Simulation summary

compound & symmetry & case & theory & remark & isotropic hyperfine coupling constant of ¹⁷⁷Hf [MHz] & ¹⁷⁷Hf anisotropic hyperfine parameter b (A∥ = a + 2b) [MHz] \\
\hline
monoclinic HfO₂ & P2₁/c & substitutional silver impurity at the hafnium site (Ag_Hf), charge +2, spin 1/2, about C1 symmetry, nucleus: Hf with 7 O at 2.02 to 2.24 Å, 2.15 Å from the atom with the most spin & r2SCAN on HSE06 geometries & the isotropic part lacks core polarization & -17.9 & 0.45 \\